Computed values

| Compound | Space group | Method | Result |
|---|---|---|---|
| trigonal LiTlUBr₆ | P-31c | r²SCAN+U | shortest Li–Br bond length 2.78 Å; shortest U–Br bond length 2.80 Å; shortest Tl–Br bond length 3.31 Å |
| PtCu5Au4 | P4/mmm | r²SCAN | elastic tensor component C11 214 GPa; elastic tensor component C12 141 GPa; elastic tensor component C13 158 GPa; elastic tensor component C33 178 GPa; elastic tensor component C44 72.2 GPa; elastic tensor component C66 47.1 GPa |
| Y3Al2Ge4 | C2/m | r²SCAN | lightness (L*) 76; CIE 1976 a* coordinate -2; color parameter b* 0.00; C* (CIELAB color) 2 |
| tetragonal Ti₂NiPtCu₂Al₂ | P-4m2 | r²SCAN | interband part of Im ε(ω) at a photon energy of 3 eV 12; interband part of Im ε(ω) at a photon energy of 5 eV 11 |
| monoclinic Na₃PuV₂Se₆ | C2/m | r²SCAN | energy above the ground-state hull 6 meV per atom; energy of cohesion 3.94 eV atom⁻¹; density ρ 5.45 g cm⁻³; formation energy with SOC -1.365 eV atom⁻¹ |
| orthorhombic La₅Al₂Te₂ | Cmce | r²SCAN+rVV10 | mean La Bader volume 27.1 Å^3; mean Al Bader volume 33.7 Å^3; mean Te Bader volume 42.4 Å^3 |
| orthorhombic CsNiGaF₆ | Imma | r²SCAN+U | electron effective mass along b 0.99 m₀; me*[001] 1.1 m₀; a-axis electron effective mass 1.4 m₀ |
| triclinic MgSO₄·5H₂O | P-1 | r²SCAN+rVV10 | average Mg Bader charge 1.79 e; average H Bader charge 0.64 e; average S Bader charge 4.09 e; average O Bader charge -1.36 e |
| tetragonal Ca₂AuSb | P4/mmm | r²SCAN+rVV10 | lightness (L*) 79; CIE 1976 a* coordinate 6; color parameter b* 11; C* (CIELAB color) 12 |
| C10H6F3N | P212121 | r²SCAN+rVV10 | electric field gradient Vzz at N -9.77 ×10²¹ V/m²; η of the EFG at N 0.33; size of the N NMR quadrupolar coupling CQ 4.83 MHz; position of the highest-frequency peak in the nitrogen NQR spectrum 4.02 MHz |
| trigonal CmSiBO₅ | P3₁ | HSE06 | calculated minimum direct band gap 6.63 eV; calculated band gap with SOC 5.96 eV |
| BaIrIn3 | I4mm | r²SCAN | real part of the dielectric constant at a wavelength of 633 nm -6.8; ε2 at 633 nm 11 |